compound	symmetry	system	expt.	functional	remark	result
CuAl2-type Ta2Ni(211) surface	-	-	-	r²SCAN	-	non-dissociative CH4 adsorption energy with the r2SCAN functional -0.27 eV
trigonal BaNiTeO6	P312	-	-	r²SCAN	-	atomic volume 14.3 Å^3/atom
sulvanite-type Cu3NbTe4	-	-	-	derived from a search for surface states (r²SCAN+rVV10)	-	bulk bandgap retention at the surface with a semilocal functional 95 %
cubic Sc2GeSe4	Fd-3m	-	-	HSE	-	calculated lowest direct bandgap 1.29 eV
monoclinic MgScAlO4	P2/m	-	-	HSE	-	calculated Eg 5.97 eV
InGa3Te4	P63mc	-	-	r²SCAN+rVV10	-	heat of formation -0.41 eV atom⁻¹
hexagonal Zr3SiC2	P63/mmc	-	-	r²SCAN	-	calculated Eg 0.00 eV
monoclinic Ga2Si2O7	P21/c	-	-	r²SCAN (on a learned potential's structures, which DFT didn't relax again where its forces were small, with any size correction from that potential's own relaxations)	here with no correction for the supercell's size	3D percolation barrier for interstitial H migration 0.979 eV
orthorhombic SrNiIn4	Cmcm	face: (0 1 0), rich: In	-	r²SCAN+rVV10	-	γ_(010) (most stable termination, In-rich limit) 0.79 J m-2
tetragonal TiW7	P4/mmm	-	-	r²SCAN	-	atomic volume 15.9 Å^3/atom
orthorhombic Ba7SrCu24O32	Fmmm	-	-	r²SCAN+U	-	D_calc 5.43 g/cm³; energy above the lowest-energy combination of other phases 12 meV per atom
orthorhombic Na3SI	Pnma	-	-	HSE	-	calculated Eg 3.56 eV
orthorhombic Sr3Ni4Cu2P6	Immm	-	-	r²SCAN	-	atomic volume 16.6 Å^3/atom
MgZnS2	I-42d	-	-	r²SCAN	-	D_calc 3.03 g/cm³; energy above the lowest-energy combination of other phases 27 meV per atom; cohesive energy 3.58 eV atom⁻¹
orthorhombic Ba2La2O5	Pnma	-	-	r²SCAN	-	D_calc 5.63 g/cm³; energy above the lowest-energy combination of other phases 70 meV per atom; cohesive energy 6.12 eV atom⁻¹
orthorhombic TiPdCu2	Pmmn	-	-	r²SCAN+rVV10	-	magnetic moment per atom 0.00 μ_B/atom
orthorhombic Sr2Sn(001) surface	Pnma	-	-	r²SCAN+rVV10	-	ionization potential 2.62 eV
Ba2Pb(AsO4)2	R-3m	-	-	GGA-PBEsol	-	incompressibility 81 GPa
tetragonal Sc2SiTe	I41/amd	-	-	r²SCAN+rVV10	-	heat of formation -1.03 eV atom⁻¹
orthorhombic PbBi3O7	C2221	-	-	r²SCAN	-	atomic volume 15.3 Å^3/atom
tetragonal Mg2GeN2(110) surface	P42/mbc	-	-	r²SCAN	-	γ_surf 0.92 J m-2
cubic La3In5O12	Ia-3d	-	-	HSE	-	calculated lowest direct bandgap 3.71 eV; D_calc 6.61 g/cm³; energy above the lowest-energy combination of other phases 27 meV per atom
rhombohedral MgIn2Te4	R-3m	-	MgIn2Te4 (β-Cu2HgI4 type, I-42m): density = 5.39 g/cm³	r²SCAN+rVV10	-	D_calc 6.05 g/cm³; energy above the lowest-energy combination of other phases 84 meV per atom; cohesive energy 2.97 eV atom⁻¹; DOS at the Fermi level 0.14 per eV per atom
monoclinic Bi2(SeO3)2(SeO4)	C2/c	-	-	r²SCAN	-	heat of formation -1.01 eV atom⁻¹